Computed values

According to RPBE//rev-vdW-DF2, the reaction CpH* → (Cp)* + H* on Si-terminated ZrSi2(021) (axes c < a < b) (remark: not checked against measurements) has a reaction energy with each species adsorbed separately of -0.11 eV. According to optB88-vdW//rev-vdW-DF2, the decomposition of surface-bound CH₃NC(CH₃)NCH to surface-bound CH₃NC(CH₃)N and CH on aluminum-terminated RuAl(100) (remark: not checked against measurements; the program warned about an electronic state) has a reaction energy with each species adsorbed separately of -0.28 eV. According to rev-vdW-DF2, the dissociation of adsorbed AlH₂I into adsorbed AlH₂ and I on the Al/Co-terminated CoAl(110) surface (remark: this method puts whole depositions too far uphill) has a reaction energy with each species adsorbed separately of -0.18 eV. At the r²SCAN+rVV10//rev-vdW-DF2 level, SiCl₂(ads) → SiCl(ads) + Cl(ads) on the W(110) surface (remark: not checked against measurements) shows a reaction energy with each species adsorbed separately of -1.49 eV. According to RPBE//rev-vdW-DF2, the step in which adsorbed CHC and adsorbed O react to give adsorbed C2 and adsorbed OH on Ni(111) (remark: not checked against measurements) has a reaction energy with each species adsorbed separately of 0.75 eV. At the RPBE//rev-vdW-DF2 level, CH₃CCH₂_ads → CH₂CCH₂_ads + H_ads on silicon-terminated NiSi₂(111) (remark: not checked against measurements) shows a reaction energy with each species adsorbed separately of 0.25 eV. According to ωB97M-V//r²SCAN+rVV10, the reaction HfCl4 → HfCl3* + Cl* at a full inhibitor layer of trimethoxy(propyl)silane (bound by Si(nPr)(OMe)3 + H* → SiC5H13O2* + CH4O; 2.5 per nm²) on a-HfO₂ slab with 6.7 surface OH per nm² (1.19 nm² supercell) (remark: not checked against measurements; in the adsorbed product the ligand only bridges to the surface; one patch of a glass that a learned potential made) has a ΔE, separated reactants → adsorbed products of -1.65 eV. At the r²SCAN+rVV10 level, the etch step *MoI2 + *I → MoI3(g) (the Mo is an adatom, and takes I from the terrace) on Mo(110) with its terrace covered by 0.9 I per nm² (1.12 nm² surface cell) (remark: not checked against measurements; the open-shell product is less sure) shows a reaction energy to the separated products of 7.63 eV and an energy to desorb the gaseous product of 7.30 eV. At the RPBE//rev-vdW-DF2 level, dissociation of adsorbed MoO₂ into MoO* and O* on Si-terminated t-MoSi₂(112) (tetragonal) (remark: this method puts whole depositions too far uphill) shows a reaction energy with each species adsorbed separately of 0.41 eV. According to r²SCAN+rVV10, the reaction O-[C6H11]* + Hf(NMe2)4 → O-Hf(NMe2)3* + [C6H11]NMe2 (Hf(NMe2)4 = tetrakis(dimethylamido)hafnium) at a full inhibitor layer of 3-hexyne (bound by hexyne + H* → C6H11*; 2.8 per nm²), less one molecule per cell, on model native oxide of Cu: Cu₂O(100), bridging OH coverage 5.6 per nm² (1.43 nm² supercell) (remark: not checked against measurements; other bonds change too; the separated products may be too high) has an overall reaction energy, separated reactants to separated products of 0.61 eV. According to r²SCAN+rVV10//rev-vdW-DF2, the ligand-elimination step Rh(CH₂CHCH₂)* + O* → Rh* + CH₂CH(CH₂)O* on Rh(211) (remark: this method puts whole depositions too far uphill; the slab's lower magnetic state isn't used) has a reaction energy with each species adsorbed separately of 1.31 eV. According to rev-vdW-DF2, the reaction Co(EtCp)2* → Co(cyclo[C(CHCH3)CHCHCHCH])(EtCp)* + H* on Co(0001) (remark: this method puts whole depositions too far uphill) has a reaction energy with each species adsorbed separately of -0.74 eV. According to PBE0-D3(BJ) on r²SCAN+rVV10 geometries, the reaction Si-N + H2O → Si-OH + H-N of one molecule with one Si-N bond in hydrogenated amorphous silicon carbonitride (SiCN:H) with 21% H (modelled as Si46N32C26H28) (mean over 3 typical bonds) (remark: the same calculation in r2SCAN+rVV10 missed its lab check on reaction energies; the glass is a bond-switching model; this glass's gap and easiest reactions may be those of defects; many such bonds gave no path; at some sites the attacked bond doesn't fully break) has a ΔEr with respect to the isolated gas molecule and the empty glass host (exothermic if < 0) of 0.89 eV. At the rev-vdW-DF2//r²SCAN+rVV10 level, the etch step (*Ge)2(*SiH)GeH + Br(g) → (*Ge)2(*SiH)Ge• + HBr(g) (Br• taking H) on Si₀.₅Ge₀.₅(100)-2×1 with one H saturating the dangling bond of each dimer atom (1.22 nm² surface cell) (remark: not checked against measurements; one random arrangement of the alloy; without the halogen atom's spin-orbit coupling) shows an overall reaction energy (isolated reactants to isolated products) of -0.88 eV and a reaction energy from separated reactants to adsorbed products of -1.18 eV. According to optB88-vdW//r²SCAN+rVV10, the reaction [C2H3O2]* + AlMe3 → Me* + [C2H3O2]AlMe2 (AlMe3 = trimethylaluminium) at a full inhibitor layer of acetic acid (bound by AcOH + OH* → C2H3O2* + H2O; 3.4 per nm²) on a-SiO₂ slab with 4.1 surface OH per nm² (1.45 nm² supercell) (remark: not checked against measurements; one patch of a glass that a learned potential made; the slab has a lower form) has a ΔE, separated reactants → adsorbed products of -2.04 eV and an overall reaction energy, separated reactants to separated products of -1.10 eV. According to optB88-vdW//rev-vdW-DF2, the elementary step SiCl₃OCH(CH₃)₂* + * → CH₃CH(CH₃)O* + SiCl₃* on Si-terminated TiSi₂(111) in the C54 phase (remark: not checked against measurements) has a reaction energy with each species adsorbed separately of -0.31 eV. At the optB88-vdW//rev-vdW-DF2 level, the reaction C2H6* → C2H5* + H* on Al/Sc-terminated Al3Sc(111) (remark: not checked against measurements) shows a reaction energy with each species adsorbed separately of 0.12 eV. At the optB88-vdW//rev-vdW-DF2 level, the ligand-elimination step Ru(CH₂CHCHCH₂)* + O* → Ru* + CH₂CHCHCH₂O* on Ru(101̄5) (remark: this method puts whole depositions too far uphill) shows a reaction energy with each species adsorbed separately of 1.01 eV. At the RPBE//rev-vdW-DF2 level, cyclo[CH₂CH₂CH₂CH₂CHCH]_ads → cyclo[CH₂CH₂CH₂CHCHCH]_ads + H_ads at the iridium (111) surface (remark: not checked against measurements) shows a reaction energy with each species adsorbed separately of -0.33 eV. At the RPBE//rev-vdW-DF2 level, CH₂C_ads → CHC_ads + H_ads on aluminum-terminated Al₃Ti(110) (remark: not checked against measurements) shows a reaction energy with each species adsorbed separately of 0.69 eV. At the rev-vdW-DF2 level, the reaction SiH(CH3)3* → Si(CH3)3* + H* on Cu(111) (remark: not checked against measurements) shows a reaction energy with each species adsorbed separately of -0.15 eV. At the RPBE//rev-vdW-DF2 level, the reaction Ni(Cp)* → Ni* + (Cp)* on Al/Ni-terminated NiAl(110) precovered with 2.1 I per nm² (surface cell area 0.94 nm²) (remark: this method puts whole depositions too far uphill) shows a reaction energy with each species adsorbed separately of 1.43 eV. At the optB88-vdW//rev-vdW-DF2 level, the dissociation of adsorbed Hf(NH)Br₂ into adsorbed Hf(NH)Br and Br on the Hf/N-terminated HfN(100) surface (remark: this method puts whole depositions too far uphill; the program warned about an electronic state) shows a reaction energy with each species adsorbed separately of -0.09 eV. According to rev-vdW-DF2//r²SCAN+rVV10, the etch step (*Si)2GeF2 + F2(g) → (*Si)GeF3 + *SiF (F2 breaking the Ge-Si back bond; once the site has reacted with 1 F2; Ge in place of the reacting Si atom) on mono-F-terminated Si(100)-(2×1) (one F bonded to each dimer atom) (1.18 nm² surface cell) (remark: not checked against measurements; a ligand bridges two atoms, which the equation doesn't show; other bonds change too) has a reaction energy from the separated reactants to the product of -5.60 eV.